Calculated properties

* TbNi3CuB (P6/mmm): r2SCAN meta-GGA bulk resistivity at room temperature 16 μΩ cm
* Zr4CuGe (I422): DFT (PBEsol) bulk resistivity at room temperature 78 μΩ cm
* Th2NiC2 (I4/mmm): r2SCAN meta-GGA bulk resistivity at room temperature 28 μΩ cm
* AuGeTe (P3m1): r2SCAN meta-GGA bulk resistivity at room temperature 20 μΩ cm
* TiTaSi (Fddd): r2SCAN meta-GGA bulk resistivity at room temperature 41 μΩ cm
* NiRh2Zn3 (P4/mmm): r2SCAN meta-GGA bulk resistivity at room temperature 6 μΩ cm
* HfNb3C4 (C2/m): r2SCAN meta-GGA bulk resistivity at room temperature 28 μΩ cm
* B1 zirconium monocarbide: r2SCAN meta-GGA bulk resistivity at room temperature 18 μΩ cm; vs lab value: resistivity 63.4 μΩ cm (293 K)
* CaIrSi3 (I4mm): r2SCAN meta-GGA bulk resistivity at room temperature 33 μΩ cm
* Sr3Mg4Ge4 (Immm): DFT (PBEsol) bulk resistivity at room temperature 104 μΩ cm
* TmRu2Ge2 (I4/mmm): r2SCAN meta-GGA bulk resistivity at room temperature 24 μΩ cm
* LuBeGe (P-6m2): DFT (PBEsol) bulk resistivity at room temperature 15 μΩ cm
* TiAl2 (Cmmm): r2SCAN meta-GGA bulk resistivity at room temperature 16 μΩ cm
* Hf2TaInC2 (P63/mmc): r2SCAN meta-GGA bulk resistivity at room temperature 18 μΩ cm
* YPd (Cmcm): r2SCAN meta-GGA bulk resistivity at room temperature 16 μΩ cm